Simulation summary

Calculations on a nanosheet of Bi2Te2Se with WC (remark: doubtful) yield an ionization energy of 6.15 eV. Calculations on O3-lithium cobalt oxide (uniaxial strain ∥ [0001]: +1.5%) with vdW-DF-cx yield a calculated lowest direct bandgap of 0.922 eV. With rSCAN, we obtain for indium monosulfide in P63mc, #186 (remark: doubtful: it includes the strain energy of another functional's geometry) a ΔE relative to Pnnm of 308.7 meV/atom. Calculations on LiAg2Cl2Br in P3m1, #156 with GW (G0W0@PBE) yield a calculated energy band gap of 3.31 eV. With PBEsol, we obtain for ordered Si0.75Ge0.25O2 in C2, #5 (strained +3.38% in shear between [010] and [001]) a CBM effective mass of 0.60 m0. Calculations on ordered HgS0.5Te0.5 in P-4m2, #115 (uniaxial strain ∥ [001]: +1.5%) with LDA yield a total energy per atom referenced to zero strain of 0.529 meV/atom and a tension-positive uniaxial stress of 0.392 GPa. Calculations on VZrN2 in Pmm2, #25 with PBEsol yield a density of states N(E) averaged over approximately E_F ± 0.2 eV of 0.749 states/eV per atom, a Fermi velocity averaged over the Fermi surface of 2.248 10⁵ m/s, a spin polarization P close to the Fermi level of -6.52 % and a largest on-site spin moment of 0.131 μ_B. Calculations on hafnium germanate in I-4m2, #119 with WC (remark: doubtful) yield a hole effective mass m_h* harmonically averaged over directions of 4.029 m0.